r2SCAN+rVV10 run on clean AlAs(110), neutral B atom on Al's site, 1.36 nm² cell finished: q(B) from Bader partitioning, first atomic layer = 0.16 e, QTAIM charge of the B atom in the second atomic layer = 0.26 e, Bader charge of the B atom in the third atomic layer = 0.27 e, net atomic charge of B from Bader analysis, fourth atomic layer = 0.28 e, Bader atomic charge of B in layer 6 = 0.28 e